First-principles data

HSE06 hybrid DFT run on WAl3 [P4/mmm] finished: formation energy = 0.05 eV per atom
RPA@r2SCAN run on La2AsS [P4/mmm] finished: formation energy = -2.03 eV per atom
vdW-DF-C09 run on TaVSe5 [P-1] finished: formation energy = -0.51 eV per atom
OFR2 run on Hf3TiSn2 [Fmm2] finished: formation energy = -0.26 eV per atom